DFT results

- reaction between H3PO4 and Zr(OH)3(OZrF(OH)2) forming ZrF(OH)2(OP(O)(OH)2) and Zr(OH)4 in aqueous solution, pure water as a continuum only, non-dissociated solutes at 1 mol/L: ωB97M-V/C-PCM//B3LYP-D4 (remark: checked against only a few measurements) free-energy change ΔG from reactants to products at 25 °C -1.6 kJ mol⁻¹
- amorphous InGaZnO4 of low density (5.24 g/cm³), O atom (neighbours Ga at 1.85 Å (which has 4 O), Zn at 1.96 Å (3 O), Ga at 1.97 Å (5 O); 3.08 Å from the defect) at an O vacancy holding one H (charge 0; as H on metal; the missing O was bonded to 2 In and 2 Zn; nearest metals In at 2.0 Å, Zn at 2.2 Å, Zn at 2.2 Å, In at 2.2 Å and Ga at 2.7 Å): LAK on r2SCAN geometries (remark: a learned potential made the glass; it may ionize in a larger cell; this form is never the stable one in HSE06) atomic s spin population ρs in the PAW sphere 0.008 electrons, p spin population ρp inside the atom's PAW sphere 0.061 electrons
- the reaction CuCl* → Cu* + Cl* on Al-terminated θ-CuAl2(001) precovered with 5.5 Cu per nm², 1.46 nm² cell: rev-vdW-DF2 (remark: this method missed its lab check on clean surfaces' barriers; an adsorbed state may be short-lived; the layer has a lower arrangement that the search missed; the surface itself rearranges; the layer rearranges into a lower form than its reference; a lower path, on which other bonds change too, may exist) activation barrier relative to the adsorbed reactant 0.24 eV
- CH3OH adsorbed on the Al-terminated Ni2Al3(10-11) surface: rev-vdW-DF2 (remark: this method missed its lab check on binding energies) adsorption free energy in the harmonic approximation at 200 °C and 10 Pa 0.25 eV, adsorption free energy in the harmonic approximation at 300 °C and 10 Pa 0.48 eV, adsorption free energy in the harmonic approximation at 400 °C and 10 Pa 0.71 eV
- zinc-blende gallium phosphide, Si–Mg defect pair (Si_Ga–Mg_Ga), lowest-energy configuration for each charge state: DD-r2SCAN (remark: not checked against measurements) lowest eigenvalue of the elastic dipole tensor in charge state 0 (positive for lattice expansion) 1.4 eV, P2 (q = 0), elastic dipole tensor eigenvalue with P1 ≤ P2 ≤ P3 (positive for expansion) 1.8 eV, P1 in the 0 charge state (elastic dipole principal values ordered P1 ≥ P2 ≥ P3, positive for dilatation of the crystal) 2.4 eV
- fluorinated (111)-oriented bixbyite Y2O3 surface with 3.1 μ-F per nm², S atom (in C2H5S; bonded to C, and to 3 Y of the surface) of reacted EtSH (split into C2H5S (on Y) and H (on O)), coverage 0.52 × 10¹⁴ cm⁻²: PBEsol ΔSCF on r2SCAN+rVV10 geometries (remark: not checked against measurements; other products may be lower) S 2p3/2 binding energy shift vs. S bound to H and C in gaseous EtSH -2.95 eV
- OH–Si(111) with one OH on every atop site, band of the Hf-O stretch of O bonded to Hf and Si (mixed with the motion of the slab's own bonds; one mode per cell) at the reacting site after the step O-H* + HfCl4 → O-HfCl3* + HCl, 1.2 nm² per periodic cell: r2SCAN+rVV10 (remark: an idealized termination; the product may have lower forms) bond length averaged over the stretching bonds 1.957 Å, longitudinal interatomic force constant (Cartesian IFC) of the bond 15.2 eV/Å², assigned motion's contribution to the vibrational band 38 %
- Mo2N (dimolybdenum nitride) (I41/amd), free-standing 0.93 nm diameter [100] nanowire, 24 atoms per unit cell, composition Mo16N8: RPBE on rescaled r2SCAN geometries density of states at the Fermi level 0.591 states/(eV atom)
- In-Ga-Zn oxide (amorphous, 2:1:2 metal atomic ratio), In atom (bonded to 6 O; 2.64 Å from the defect) at interstitial H (charge +1; as a hydroxyl; nearest metals Zn at 2.5 Å, In at 2.6 Å, In at 2.7 Å, Zn at 2.9 Å and In at 3.1 Å): r2SCAN (remark: not checked against measurements; a learned potential made the glass; without the cell's charged background, about 0.2 eV higher per unit of positive charge; with the core hole its sign may differ) ΔEB(In 1s, initial state) with respect to the pristine-film In average 0.11 eV, ΔEB(In 1s, initial state) with respect to the same site in the defect-free cell 0.13 eV
- wurtzite AlN (P63mc), Ga on Al's site next to Zn on Al's site, charge +1, spin 1, about Cs symmetry, nucleus: N with 2 Al at 1.90 Å, 1 Ga at 1.98 Å and 1 Zn at 2.11 Å, 3.25 Å from the atom with the most spin: HSE06 p contribution to the site's PAW-sphere spin magnetisation 0.379 electrons
- the gas-phase protolysis Ti(CH3)2Cp2 + HCOOH → Ti(HCOO)(CH3)Cp2 + CH4: r2SCAN-D4//ωB97X-D3(BJ) (remark: the same calculation in ωB97M-V missed its lab check on activation energies) ΔH‡(298 K) relative to separated reactants on the singlet surface 15.0 kJ mol⁻¹
- In-Ga-Zn oxide (amorphous, 10:1:1 metal atomic ratio), O atom (of a hydroxyl; neighbours In at 2.15 Å (which has 5 O), In at 2.16 Å (5 O), In at 2.33 Å (6 O); H at 0.968 Å; 0.97 Å from the defect) at interstitial H (charge +1; as a hydroxyl; nearest metals In at 2.7 Å, In at 2.7 Å, In at 2.9 Å, Zn at 3.1 Å and In at 3.1 Å): r2SCAN (remark: such values missed their lab check; a learned potential made the glass) ¹⁷O quadrupolar coupling constant C_Q -6.98 MHz, quadrupolar asymmetry 0.65
- HfO2 (polar orthorhombic, No. 29) doped with Mg and W on 6.25% and 6.25% of the cation sites respectively, cell relaxed to zero stress, single Hf28Mg2W2O64 SQS, all units switched together via the tetragonal structure: LDA (remark: the same calculation in r2SCAN+rVV10 missed its lab check; the tetragonal structure is distorted; real films switch at far lower fields) Ec,int from the path's maximum slope, forward direction 17.0 MV/cm, intrinsic coercive field from the maximum slope of the switching path, backward 14.1 MV/cm
- insertion reaction PtCl2(CO)2 + SiHCl → Pt(SiHCl2)Cl(CO)2 in the gas phase: ωB97X-D3(BJ) net atomic charge of Pt in the product from Hirshfeld population analysis 0.20 e, net atomic charge of Si in the product from Hirshfeld population analysis 0.20 e
- Zr in place of one Mo atom 0.7 Å below the stepped Mo(321) surface: RPBE on rescaled rev-vdW-DF2 geometries (remark: the same calculation in rev-vdW-DF2 missed its lab check on pure metals) reaction energy ΔE for host + Zr(s) → Zr-substituted host + Mo(s) -0.95 eV, ΔE_seg (this site minus the equivalent site at 4.0 Å depth) -0.80 eV
- pristine (010) facet of β-phase Ga2O3, F atom (in C5HF6O2; bonded to C; F-C 1.33 Å; one of 3 alike) of reacted hexafluoroacetylacetone (enol) (split into C5HF6O2 (on Ga and O) and H (on O)), coverage 0.73 × 10¹⁴ cm⁻²: r2SCAN ΔSCF on r2SCAN+rVV10 geometries (remark: not checked against measurements; the surface is metastable, as it has a lower form; other products may be lower) F 1s binding energy shift with respect to F bonded to C in Hhfac vapor, average of 3 like atoms -0.32 eV, initial-state part of the F 1s shift (relative to F bonded to C in gaseous Hhfac, a mean over 3 such atoms) 0.63 eV, final-state (screening) part of the F 1s shift (relative to F bonded to C in gaseous Hhfac, a mean over 3 such atoms) -0.95 eV
- hexagonal lanthanum oxide (P-3m1), H–Zr defect pair (H_i–Zr_La), charge +2, C1 symmetry, local vibrational mode: the 3rd highest of 3 found about its light atoms, a bend or wag of H across its bond to O: r2SCAN (remark: the structure may be metastable in r2SCAN; further local modes may be missing) harmonic frequency ω 905 cm-1, harmonic frequency with the defect's H replaced by D 655 cm-1
- Ca-site-substituted CaTiO3 in the perovskite structure (1 Cd per 8 f.u.), σ = 0, Pm, pseudocubic axes sorted a ≤ b ≤ c: PBEsol on r2SCAN+rVV10 geometries (remark: not checked against measurements) mean Born effective charge Z*aa of Ca 2.42 e, average Born effective charge of Ca along the b axis 2.44 e, average c-axis Born charge of calcium 2.48 e, mean Born effective charge Z*aa of Cd 2.51 e, average Born effective charge of Cd along the b axis 2.68 e, average c-axis Born charge of cadmium 2.36 e
- the aqueous equilibrium [Mo(OH)4(H2O)2] + C6H6O2 ⇌ [Mo(C6H4O2)(OH)2(H2O)2] + 2 H2O, ligand, in any protonation state: catecholate: r2SCAN-D4/SMD//B3LYP-D4 with no outer waters (remark: not checked against measurements, and ωB97M-V/SMD's mean absolute error on binding constants is 9.3 log units) base-10 logarithm of the equilibrium constant at 25 °C 8.9
- MgO (magnesium oxide) (Fm-3m), Ti–Sc defect pair (Ti_Mg–Sc_Mg), lowest-energy configuration for each charge state: r2SCAN (remark: not checked against measurements) charge-state +1 relaxation volume, Fermi level pinned to the valence band edge 7.3 Å^3, charge-state +1 relaxation volume, Fermi level pinned to the conduction band edge 17.1 Å^3
- zincite (zinc oxide), Al interstitial, net charge +3 per defect, number density 1 x 10^20/cm^3, scattering by free charge carriers excluded: r2SCAN + T-matrix and Boltzmann transport (remark: this method missed its lab check on dopants that give free carriers; the defect's scattering is probably a little low; rough, as an atom is too loosely held to be harmonic; its structure depends on the supercell's size) average phonon-defect scattering rate at 1.5 THz due to force-constant changes only 93 ns⁻¹, average phonon-defect scattering rate at 2 THz due to force-constant changes only 120 ns⁻¹, average phonon-defect scattering rate at 3 THz due to force-constant changes only 130 ns⁻¹, average phonon-defect scattering rate at 4 THz due to force-constant changes only 160 ns⁻¹
- alpha-quartz germanium dioxide (P3121), P–N defect pair (P_Ge–N_O), lowest-energy configuration for each charge state: r2SCAN (remark: the pair may not be bound; the supercell may bias an open shell's anisotropy; not checked against measurements) ∂E^f/∂ε_biax, (001) plane, tensile ε > 0, q = +1, EF = VBM 33 meV/%, rate of change of the formation energy with uniaxial-stress tensile strain along [100], q = +1, Fermi energy at the valence band edge, lowest value over orientations 2 meV/%, maximum strain derivative of the defect formation energy over orientations, uniaxial tension along [100], charge state +1, Fermi level at the VBM 25 meV/%
- In-Ga-Zn oxide (amorphous, 4:1:1 metal atomic ratio), O atom (neighbours Zn at 1.95 Å (which has 5 O), In at 2.17 Å (5 O), In at 2.20 Å (5 O), In at 2.29 Å (7 O); 2.58 Å from the defect) at interstitial H (charge -1; as H on metal; nearest metals Zn at 1.7 Å, In at 1.9 Å, In at 3.1 Å, Zn at 3.2 Å and In at 3.2 Å): LAK on r2SCAN geometries (remark: such values missed their lab check; a learned potential made the glass; usually not the lowest form at this charge) ¹⁷O quadrupolar coupling constant C_Q 1.68 MHz, quadrupolar asymmetry 0.78
- monoclinic hafnium oxide, Si–Lu defect pair (Si_Hf–Lu_Hf), charge -1, atom: Si with 4 O at 1.63 to 1.71 Å, part of the defect: r2SCAN ground-state Bader charge of Si 3.18 e
- O dangling bond (backed by one Al and one H) with added H near the interface of amorphous Al2O3 on monolayer WSe2, z = 0.8 Å into amorphous Al2O3, with z = 0 at interface 2: HSE06+D3(BJ) (remark: one site in one model) net spin moment, q = 0 0.00 Bohr magnetons
- a-In-Zn-O (cation ratio In:Zn = 1:1), O atom (bonded to 2 In and 2 Zn at 1.95 to 2.35 Å), defect-free quenched configuration #6: r2SCAN (remark: such values missed their lab check; a learned potential made the glass) ¹⁷O quadrupolar coupling constant C_Q -1.64 MHz, quadrupolar asymmetry 0.65
- hydroxylated α-cristobalite SiO2(101) (single silanols, 4.9 OH/nm²), band of the Si-O stretch of OH bonded to Si (mixed with the bend of OH bonded to Si; motion of the slab's own bonds; the lower in wavenumber of 2 such; one mode per cell) at the reacting site after the step O-H* + HfCp2Cl2 → O-Hf(C5H5)2Cl* + HCl, 1.6 nm² per periodic cell: PBEsol (remark: the product may have lower forms) bond length averaged over the stretching bonds 1.634 Å
- NH3* on CH3-precovered Ru(0001), 6.9 CH3 nm⁻², slab cell with a surface area of 1.02 nm²: RPBE//rev-vdW-DF2 (remark: the same calculation in rev-vdW-DF2 missed its lab check on clean surfaces) adsorbate binding energy (negative = attractive) -0.14 eV, coverage-induced change in adsorption energy from the clean surface (positive if weaker) 0.50 eV
- V_O near the a-Hf0.5Zr0.5O2/a-SiO2 interface, 1.9 Å into the amorphous SiO2 from interface 1, total charge 0, reaction: Si-Si + H2 → Si-H + H-Si: HSE06 (remark: one path at one site in one model; may include a change elsewhere in the stack; not checked against measurements) Ea,fwd 2.76 eV, energy of the transition state relative to the final state 2.19 eV, reaction energy ΔEr (EFS − EIS) 0.57 eV
- unpassivated θ-TaN(0001), Ta-terminated, ordered monolayer of the carboxylic acid C11H5F17O2 (R-COOH → RCOO* + ½ H2, R = 1H,1H,2H,2H-perfluorodecyl), 3.36 × 10¹⁴ molecules/cm², 1 per cell: rev-vdW-DF2 (remark: not checked against measurements) work function of the bare surface 5.30 eV
- 2H-MoS2 (P63/mmc), C on S's site next to N on S's site, 2H polytype, at the measured lattice, charge -1, C3v symmetry: PBEsol carbon–nitrogen bond distance in the defect center 1.548 Å
- GaN(11-20), otherwise clean, reaction N2H4(g) + H* → N2H3* + H2(g) (exchange with a surface group; the molecule's H atom bonds to the surface group's H atom, and the rest of the molecule stays on the surface) at a surface Ga atom, A_cell = 1.14 nm²: HSE06-D3(BJ)//r2SCAN+rVV10 (remark: its k-points omit Γ, so the gap may be too wide) energy of the slab's lowest unoccupied state relative to the vacuum level after reaction and removal of any gas-phase product -2.30 eV